Simulation summary

PBEsol on rescaled r²SCAN geometries predicts that a freestanding 1.06-nm-thick (110)-oriented thin film of AlIr (Pm-3m, no. 221) (5 atomic layers thick, top surface covered by an ordered hydrogen overlayer at 7.9 atoms nm⁻², T = 300 K, current ∥ [001]) (remark: not checked against measurements) has a ballistic conductance per unit width of 8.61 G₀/nm, a ballistic conductance normalised to cross-sectional area of 0.631 ×10¹⁵ S/m², a per-area ballistic conductance ratio (G/A)/(G/A)_bulk of 1.84, a conductivity relative to bulk at the same constant relaxation time of 1.80 and a ballistic conductance relative to the clean film along the same crystal direction of 0.786.
optB88-vdW//r²SCAN+rVV10 gives the reaction CF3COOH → C2O2F3* + H* on amorphous Al2O3 with 7.2 OH per nm² (1.11 nm² cell) (remark: not checked against measurements; one patch of a glass that a learned potential made; the slab has a lower form) a reaction energy to the adsorbed products relative to the separated reactants (annealed surface) of -1.72 eV.
HISS predicts that Ga vacancy near the pseudomorphic Al0.5Ga0.5N/GaN(0001) interface (Al0.5Ga0.5N side of interface 2, which is the N-polar (000-1) face of GaN, 6.0 Å in, 4 N nearest neighbours) (remark: one site in one model; one charge is only metastable; the defect moves or rebonds away from this site; a broken-symmetry spin state; the same calculation in HSE06 missed its lab check) has an energy of the +2/+1 transition level relative to the valence-band edge of GaN of -0.10 eV.
one-shot HSE06 on r²SCAN+rVV10 orbitals and geometries predicts that an isolated slab of 6 cation layers cleaved from bulk rutile SnO2 (P42/mnm) along the (101) plane (uncovered surfaces) (remark: this method missed its lab check; the k-mesh can miss a band edge) has an E_vac − E_VBM(bulk) averaged over both surfaces of 8.66 eV.
DFT (LDA) predicts that Sc-doped wurtzite GaN with Sc on 50% of cation sites ((0001) thin film under -3% biaxial strain, one quasirandom Ga24Sc24N48 supercell) (remark: not checked against measurements) has a lattice parameter a of 3.258 Å and a cell length c of 5.256 Å.
rev-vdW-DF2 on r²SCAN+rVV10 geometries gives one Zn atom on suspended single-layer h-BN with a 21.8° tilt GB made of 5-7 rings, N-N bonded (remark: the same calculation in r2SCAN+rVV10 missed its lab check) a depth of the deepest binding site below the free-atom energy (positive if bound) of 0.16 eV, a saddle-point energy for permeation relative to the free atom of 3.19 eV, an energy at the most stable site relative to an adatom on the pristine sheet of -0.04 eV and a transition-state energy for passing through the sheet, relative to an adatom on the pristine sheet of 3.31 eV.
RPBE//r²SCAN+rVV10 predicts that the reaction 1/2 O2(g) → O(surface) on TiN(100) slab, initially bare, with O surface coverage of 5.6 atoms per square nanometre (surface unit cell of 0.71 nm²) (remark: not checked against measurements; a rebuilt layer, which a real surface needn't reach) has an average reaction energy from zero to this coverage of -2.93 eV and a coverage-averaged reaction energy, 2.8 nm⁻² → this coverage of -3.11 eV.
PBEsol on rescaled r²SCAN geometries gives O at a vacancy trap on the Al sublattice of AlMo3 (Pm-3n, no. 223) (O at a site neighboring 4 Mo) (remark: not checked against measurements) an Eb of interstitial O to the vacancy (no ZPE, Eb > 0 for attraction) of 1.77 eV and an energy released when the vacancy captures an interstitial O atom (positive if exothermic, with r²SCAN zero-point correction) of 1.81 eV.
r²SCAN+rVV10 predicts that a free-standing (010) film of 12 cation layers cut from polar orthorhombic (Pca21) HfO2 (polar axis c, bare) (remark: the same calculation in HSE06 missed its lab check; the k-mesh can miss a band edge) has an E_vac − E_VBM(bulk) averaged over both surfaces of 7.75 eV.
rev-vdW-DF2//r²SCAN+rVV10 predicts that the reaction O-H* + Ru(EtCp)2 → O-Ru(EtCp)* + EtCpH (Ru(EtCp)2 = bis(ethylcyclopentadienyl)ruthenium) at a full inhibitor layer of acetylacetone (enol) (bound by Hacac + OH* → C5H7O2* + H2O; 2.8 per nm²), less one molecule per cell, on Co native oxide surface model: wurtzite CoO(0001), 5.7 OH/nm², all bridging (1.40 nm² surface unit cell) (remark: not checked against measurements; an unconfirmed saddle; other bonds change too; this method nearly closes the oxide's gap) has an ETS relative to the separated reactants of 2.09 eV, an activation energy Ea referenced to the adsorbed state of 2.79 eV and a transition-state energy difference between the inhibited and uninhibited surfaces (inhibited − uninhibited, each at its best site) of 1.05 eV.
ωB97X-D3(BJ) predicts that gaseous MoO2(NMe2)⁻ (singlet, anion of: (dimethylamido)dioxomolybdenum) has a Hirshfeld charge q(Mo) of 0.35 e, a Hirshfeld net atomic charge on each oxygen of -0.53 e and a net charge on the dimethylamino ligand from Hirshfeld population analysis of -0.29 e.
DFT-r2SCAN gives an O atom (bonded to 1 In and 3 Zn; 3.07 Å from the defect) at an O vacancy (charge 0; the missing O was bonded to 4 Zn; nearest metals Zn at 1.5 Å, Zn at 1.9 Å, Zn at 2.2 Å, Zn at 2.3 Å and Zn at 3.3 Å) in amorphous In-Zn-O with In:Zn = 1:3 (remark: not checked against measurements; a learned potential made the glass; includes a lasting rearrangement of the glass; with the core hole its sign may differ) an initial-state contribution to the O 1s binding energy shift from the average over O atoms in the defect-free film of 0.23 eV and a ΔEB(O 1s, initial state) with respect to the same site in the defect-free cell of -0.04 eV.